r2SCAN run on AlLa2O6Sc (space group C2/m, No. 12), (100) biaxial strain, ε = +3% finished: mean electron effective mass = 0.92 electron masses
RPBE run on Ag2AlGaO4 (space group C2/m, No. 12), fixed Na2GaAlO4 cell finished: mean electron effective mass = 0.23 electron masses
PBE run on SSe2TeZn4 (space group Ama2, No. 40) finished: mean electron effective mass = 0.10 electron masses
r2SCAN run on HfSnS2Se2 (space group P3m1) finished: mean electron effective mass = 0.43 electron masses
r2SCAN run on S2SnZn, sheet, fixed SnZnSe2 cell finished: mean electron effective mass = 0.20 electron masses
WC run on Al2LuO6Y (space group P4/mmm, No. 123), P = 16 GPa finished: mean electron effective mass = 0.43 electron masses
PBE run on lead indium niobate (space group Amm2, No. 38), (100) biaxial strain, ε = -1% finished: mean electron effective mass = 0.83 electron masses
GFN1-xTB (tight binding) run on 3R-MoSSe (space group R3m, No. 160), (0001) biaxial strain, ε = +2% (remark: doubtful: it relaxed to a cell whose proportions differ from the given one's by over 8%) finished: mean electron effective mass = 0.85 electron masses
PBE+D3(BJ) run on CdZnH2F2 (space group Cmmm) finished: mean electron effective mass = 0.34 electron masses
PBEsol run on AsGa2P (space group P3m1, No. 156) finished: mean electron effective mass = 0.15 electron masses
r2SCAN run on Li8HfO6 (space group R-3) finished: mean electron effective mass = 1.54 electron masses
LAK run on SSe5Sn3, sheet finished: mean electron effective mass = 0.35 electron masses
PBEsol run on O7ScTi2Y (space group C2, No. 5), uniaxial [100] strain of +1% (remark: doubtful) finished: mean electron effective mass = 3.53 electron masses
LDA run on YSc2Al3N6 (space group C2) finished: mean electron effective mass = 0.34 electron masses
r2SCAN run on ZnSnO3 (space group R32), at 5 GPa finished: mean electron effective mass = 0.23 electron masses
SCAN run on AsCaO3 (space group Fm-3m, No. 225) finished: mean electron effective mass = 0.23 electron masses